- tetragonal rutile tin(IV) oxide, In_Sn defect, -1 charge state, 1 × 10²⁰ defects per cm³, excluding phonon scattering by free carriers: r2SCAN + T-matrix and Boltzmann transport (remark: this method missed its lab check on dopants that give free carriers; the defect's scattering is probably a little low) average inverse phonon lifetime due to defects at 1.5 THz 0.10 ns⁻¹, average inverse phonon lifetime due to defects at 2 THz 0.38 ns⁻¹, average inverse phonon lifetime due to defects at 3 THz 11 ns⁻¹, average inverse phonon lifetime due to defects at 4 THz 15 ns⁻¹, average inverse phonon lifetime due to defects at 6 THz 22 ns⁻¹, average inverse phonon lifetime due to defects at 8 THz 40 ns⁻¹
- gas-phase electron–SnHCl collision process yielding the SnH⁺ fragment ion, a neutral Cl atom and 2 free electrons: ωB97M-V//ωB97X-D3(BJ) (remark: not checked against measurements) reaction threshold energy from thermochemistry at 0 K 11.11 eV
- oxygen-vacancy–hydrogen complex near the interface of an amorphous Al₂O₃ film on amorphous InGaZnO₄, 2.4 Å into the a-InGaZnO₄ from interface 1: r²SCAN (remark: one site in one model; the passivant doesn't stay bonded at the defect; this method missed its lab check) relaxed O-H bond length, charge +3 1.007 Å, oxygen–hydrogen harmonic stretching wavenumber, charge state +3 2899 cm-1, harmonic O-D stretch wavenumber at charge state +3 2111 cm-1
- α-quartz silicon(IV) oxide, Bi_Si defect, spin-polarized, total moment 1 μB at charge state 0 and 0 μB at charge state -1: HISS (remark: other motions may carry the capture; one vibration describes it poorly; such barriers missed their lab check, and real ones can be far lower) Marcus barrier height for electron trapping at the defect with charge 0 2.18 eV
- W₂Cl₁₀ (solid), molecular lattice, sp. gr. P1̄, primitive-cell Z = 1, hypothetical packing borrowed from the Mo congener: r2SCAN-D4//rev-vdW-DF2 (remark: the same calculation in rev-vdW-DF2 missed its lab check on differences between like compounds; melting and decomposition are ignored; the crystal's vibrations may need more k-points; the crystal's electronic state is unsure) log10 of the 25 °C saturation vapor pressure in Pa 0.0, log10 of the 75 °C saturation vapor pressure in Pa 2.2, log10 of the 125 °C saturation vapor pressure in Pa 3.8, log10 of the 175 °C saturation vapor pressure in Pa 5.1, sublimation temperature at 1 Torr vapor pressure 346 K
- amorphous Ga-Zn oxide (Ga:Zn = 2:1), O atom (bonded to 3 Ga and 1 Zn; to 2 Ga and 1 Zn without the defect; 2.46 Å from the defect) at an O vacancy holding one H (charge -1; as H on metal; the missing O was bonded to 2 Ga and 1 Zn; nearest metals Ga at 1.4 Å, Zn at 1.5 Å, Ga at 2.1 Å, Zn at 3.1 Å and Ga at 3.3 Å): r²SCAN (remark: not checked against measurements; a learned potential made the glass; metals trap two of the electrons, and in HSE06 such forms are almost never as stable as charge +1; without the cell's charged background, about 0.2 eV higher per unit of positive charge; with the core hole its sign may differ) initial-state O 1s core-level binding energy shift relative to the O average in the defect-free film -0.51 eV, O 1s binding energy shift in the initial-state approximation, relative to the same atom without the defect -0.25 eV
- reaction (Cp)* → CHCHCHCHCH* on Si-terminated TaSi2(10-12): RPBE//rev-vdW-DF2 (remark: not checked against measurements) reaction energy with each species adsorbed separately 0.13 eV
- gaseous InCl(NMe2), name: chloro(dimethylamido)indium: ωB97X-D3(BJ) zero-point energy E_ZP 2.179 eV
- gaseous CHBrI2, name: bromodiiodomethane: binary-encounter-Bethe (BEB) theory on Hartree-Fock orbitals with an ωB97M-V threshold (remark: not checked against measurements) electron-impact total ionization cross section (TICS) at 70 eV 16.0 Å², electron-impact total ionization cross section (TICS) at 100 eV 14.8 Å², electron-impact total ionization cross section (TICS) at 200 eV 10.9 Å², electron-impact total ionization cross section (TICS) at 500 eV 6.04 Å², electron-impact total ionization cross section (TICS) at 1000 eV 3.58 Å²
- O in the asymmetric (10 6̄ 4̄ 1)/(8 6̄ 2̄ 9̄) boundary of a 70°-misoriented hcp Ru bicrystal, lowest arrangement found, 3.97 solute atoms per nm²: PBEsol + Landauer transport (remark: the same calculation in r2SCAN missed its lab check on pure metals' clean boundaries; the solute changed the boundary's structure; a lower structure may exist) added area-specific resistance vs. the undoped boundary 0.115 fΩ m², specific resistance 0.877 fΩ m², average probability that an electron coming from the (10 6̄ 4̄ 1) grain is reflected 55.2 %, average probability that an electron coming from the (8 6̄ 2̄ 9̄) grain is reflected 60.7 %, G/A (Landauer) 0.6605 ×10¹⁵ S/m²
- Σ3 (110) twist grain boundary in fcc Ir: GGA-PBEsol (remark: not checked against measurements; the cut leaves faces that lie above the crystal's plain ones) work of separation 5.70 J/m²
- amorphous TiO₂ surface bearing 4.1 OH groups per nm², reaction C6H11O* + H2O → C6H12O + OH* at a full inhibitor layer of 3-hexyne (bound by hexyne + H* → C6H11*; 2.7 per nm²), 1.46 nm² periodic slab model: r2SCAN+rVV10 (remark: this method missed its lab check on layers' densities and losses; one patch of a glass that a learned potential made) activation barrier from the adsorbed state 0.91 eV, transition-state energy referenced to the reactants at infinite separation 0.02 eV, energy of the adsorbed products relative to the separated reactants -0.22 eV, energy of the separated products relative to the separated reactants 0.43 eV, energy of desorption of the volatile product 0.65 eV